[r²SCAN+rVV10 with HSE06 band edges] Mg2CdTe3 [Cc, monoclinic], Cd on the Mg site (Cd_Mg), 4a position (0, 0.08, 0), optimal growth conditions for forming this defect: formation energy with the Fermi level at midgap = -0.01 eV
[r²SCAN+U] (210) cubic perovskite KNiF3 surface, terminated by KF over NiF2, from the bulk band edges: electron affinity (EA) = 1.30 eV
[r²SCAN+U] (10-14) MgMn(CO3)2 surface [R-3, rhombohedral], terminated by O over O and MgMnC2O2: energy of occupied surface states above the valence band maximum = 0.22 eV, mean in-plane tensile surface stress = 1.4 N/m
[hybrid DFT (HSE06)] w-AlN, defect pair of Li substituting for Al and a N monovacancy (Li_Al–V_N): association energy (Fermi energy at the valence band edge, > 0 is attractive) = 1.44 eV, association energy (Fermi energy at mid-gap, > 0 is attractive) = 2.25 eV, association energy (Fermi energy at the conduction band edge, > 0 is attractive) = -0.01 eV, association energy (neutral pair from neutral constituents, > 0 is attractive) = 5.65 eV
[PBE0] m-ZrO2, defect pair of Ti substituting for Zr and the F interstitial (Ti_Zr–F_i) (remark: the host may rearrange around Ti_Zr–F_i(0); Ti_Zr–F_i can rearrange into a lower defect; the host may rearrange around F_i(0); F_i can rearrange into a lower defect): association energy (Ti_Zr^0 + F_i^0 ⇌ (Ti_Zr-F_i)^0, > 0 is attractive) = 0.22 eV
[DFT (r2SCAN)] (001) La11Y5O24 surface [C2, monoclinic], terminated by LaO2 over LaYO2, LaO2, LaO2, Y2O2, LaO2, LaO2 and La2O, from the bulk band edges: VBM depth below vacuum = 4.23 eV
[hybrid DFT (HSE06)] (001) Hg(OH)F surface [P2_12_12_1, orthorhombic], terminated by OHF over Hg, from the bulk band edges: VBM depth below vacuum = 7.20 eV
[r²SCAN with HSE06 band edges] Sr3MgPtO6 [R-3c], Li on Mg's site (remark: further charges may be stable): photoluminescence linewidth at 300 K for recombination of a conduction-band electron with the defect in charge state 0 = 0.54 eV
[r²SCAN with HSE06 band edges] AgZn2GaSe4 [Pm, monoclinic], Ga monovacancy (V_Ga) (remark: further charges may be stable): unpaired-spin count for q = -2 = 1
[r²SCAN+rVV10 with HSE06 band edges] Ba2CaAl2P4 [C2/m, monoclinic], P monovacancy (V_P), most favourable growth environment for this defect, position 4i, (x, y, z) = (0.47, 0, 0.25) (remark: further charges may be stable): formation energy (charge +2, Fermi level at VBM) = -0.29 eV, formation energy (charge +1, Fermi level at VBM) = -0.27 eV, formation energy (charge 0, Fermi level at VBM) = 0.73 eV
[r²SCAN with HSE06 band edges] Cu2HgO4 [I4_1/a, tetragonal], Cr substituting for Cu (Cr_Cu) (remark: further charges may be stable): photoluminescence linewidth at 300 K for recombination of a conduction-band electron with the defect in charge state +2 = 0.25 eV
[r²SCAN with HSE06 band edges] CaIn2O4 [Fd-3m, cubic], In monovacancy (V_In): zero-phonon line (ZPL) for electron capture at q = -2 = 1.23 eV, relaxation energy for electron capture in charge state -2 = 1.10 eV, average phonon energy for electron capture in charge state -2 = 46 meV, lower-bound Huang-Rhys factor for capture of an electron by the defect with charge -2 = 23.9, classical activation energy for non-radiative electron capture by a centre of charge -2 = 0.00 eV
[DFT (r2SCAN)] Ta2N [P-31m, trigonal], neutral Ta monovacancy (V_Ta), tantalum-rich environment: formation energy before geometry optimization = 3.11 eV, change in net magnetic moment = 0.0 Bohr magnetons
[r²SCAN with HSE06 band edges] LaNb7O12 [P2_1/c, monoclinic], Nb monovacancy (V_Nb), 4e (0.16, 0.13, 0.62): zero-phonon line energy E_ZPL for capture of a hole by the defect with charge -2 = 0.84 eV, relaxation energy for hole capture in charge state -2 = 0.26 eV, average phonon energy for hole capture in charge state -2 = 52 meV, HR factor S, lower limit (h⁺ capture, charge state -2) = 4.9, classical barrier for nonradiative hole capture in charge state -2 = 0.33 eV, PL band maximum ħω_max for radiative capture of a VBM hole in charge state -2 = 0.58 eV
[DFT (r2SCAN)] Sc8C2N3 [C2/m], (001) surface, ending in half a plane of N over 3 Sc: work function φ = 4.33 eV
[r²SCAN+rVV10] (010) SnGe3Te4 surface [Pmn2_1, orthorhombic], terminated by Ge over SnTe4: surface energy γ = 0.31 J m-2